Computed values

formula  symmetry  case  functional  remark  result
ZnO (zinc oxide)  -  As substituting for O, spin-1/2 center with charge 0, near-Cs symmetry  PBEsol on HSE06 geometries  -  net unpaired spin on all arsenic atoms combined 0.44 electrons; net unpaired spin on all oxygen atoms combined 0.33 electrons; net unpaired spin on all zinc atoms combined 0.23 electrons
isolated neutral V–Ru diatomic system  -  lowest state found, E(AB) − E(A) − E(B)  scalar-relativistic CCSD(T)  not checked against measurements  interatomic potential energy U(r) at r = 0.7 Å 527.0 eV; interatomic potential energy U(r) at r = 0.8 Å 292.6 eV; interatomic potential energy U(r) at r = 0.9 Å 166.7 eV; interatomic potential energy U(r) at r = 1 Å 96.23 eV; interatomic potential energy U(r) at r = 1.1 Å 54.93 eV; interatomic potential energy U(r) at r = 1.2 Å 29.98 eV
Mg/Ti co-doped zinc-blende GaN (8.33% Mg and 8.33% Ti, as fractions of cation sites)  -  σ = 0, single SQS configuration, Ga₄₀Mg₄Ti₄N₄₈  LDA  not checked against measurements  energy relative to the wurtzite-type (B4) structure 4.5 meV per formula unit
a Ge dangling bond (backed by two Si and one Ge) near the interface of SiO2 on relaxed Si0.25Ge0.75(001)  -  0.9 Å into the Si0.25Ge0.75 from interface 1  HISS  one site in one model; the same calculation in HSE06 failed its lab check on Si and SiC  U_eff (q = 0) 0.86 eV
TiAl3  I4/mmm  F trapped at a vacancy of Ti, F next to 3 Al, including the vacancy's formation, F taken from F2 gas, removed Ti referred to the pure element  r2SCAN  not checked against measurements  solution energy without ZPE correction -0.32 eV; ZPE-corrected solution energy -0.31 eV
InGaZnO4  P2/m  F on O's site next to interstitial F, Ga and Zn ordered in rows, charge +1, spin 1/2, on the O site with 2 Ga and 2 Zn at a mean 1.99 Å, about C1 symmetry, nucleus: Ga with 5 O at 1.89 to 2.09 Å, 3.5 Å from the atom with the most spin  HSE06  the isotropic part lacks core polarization  principal value of A(⁶⁹Ga) closest to zero -52.3 MHz; middle principal value of A(⁶⁹Ga) by magnitude -57.0 MHz; largest-magnitude principal value of the ⁶⁹Ga hyperfine tensor -58.2 MHz
gaseous SeI2  -  name: selenium diiodide  CCSD(T)//ωB97X-D3(BJ)  not checked against measurements; probably a little low, as the bonds to iodine come out too short  EA_vert 1.35 eV; anion vertical detachment energy 3.19 eV
the gas-phase dissociative electron attachment e⁻ + SiH(OMe) → SiH⁻ + OCH3  -  -  ωB97M-V//ωB97X-D3(BJ)  not checked against measurements  thermodynamic threshold energy at 0 K 3.53 eV
amorphous Cu65P35  -  melt-quenched  PBEsol  a learned potential made the glass  electronic density of states at the Fermi energy 0.32 states/(eV atom)
acid attack by aqueous H₃O⁺ on the silicon nitride model cluster Si(NHSiH₃)₃-NH₂ with hydrolysis of its Si–N bond  -  associative pathway, 3 additional explicit waters, etchant concentration 1 mol/L  LC-ωPBE-D3(BJ)/SMD//B3LYP-D4  this method missed its lab check  G(reactant complex) − G(separated reactants) at 25 °C -15.5 kJ mol⁻¹; relative Gibbs energy of TS1 (Si-O formation, 25 °C, separated reactants taken as zero) 16.2 kJ mol⁻¹; G(adduct intermediate) − G(separated reactants) at 25 °C -0.3 kJ mol⁻¹; relative Gibbs energy of TS2 (Si-N cleavage and H transfer, 25 °C, separated reactants = 0) 17.5 kJ mol⁻¹; Gibbs free energy of the product complex relative to the separated reactants at 25 °C -72.8 kJ mol⁻¹
Si  -  defect pair of an interstitial Fe atom and substitutional Zn, charge 0, spin 2, about Cs symmetry, nucleus: Si with 4 Si at 2.36 to 2.41 Å and 1 Fe at 2.75 Å, 2.75 Å from the atom with the most spin  r2SCAN on HSE06 geometries  the isotropic part lacks core polarization  Si-29 contact hyperfine constant -7.50 MHz; anisotropic part b of the silicon-29 hyperfine interaction (where A∥ = a + 2b) -1.15 MHz
cleavage of hydrogen from surface-bound Ru(C₂H₅)Cl(CO)₃, with Ru(C₂H₄)Cl(CO)₃ and H both staying adsorbed, on RuAl(100) terminated by aluminum  -  -  optB88-vdW//rev-vdW-DF2  the same calculation in rev-vdW-DF2 missed its lab check  Ea from the adsorbed reactant 1.64 eV